Calculated properties

Within DFT-PBEsol, the (110) surface of CsCl-type CsH (Pm-3m) (15.8 Å film) is found to have an ionization energy of 2.84 eV.

Within DFT-PBEsol, the (10-10) surface plane of AlSiO<sub>3</sub> (No. 162) (12.3 Å film) is found to have an ionization energy of 5.90 eV.

The (1 0 0) surface plane of CaGa<sub>2</sub>SiN<sub>4</sub> (No. 121) (12.3 Å film) was studied in DFT-PBEsol, where its ionization energy equals 5.42 eV.

Within DFT (r2SCAN), a (11-20)-oriented film of MgHfAs<sub>2</sub> (about 8 Å thick (on the ordered crystal's own axes), with P for the outermost As) is found to have an ionization energy of 4.31 eV.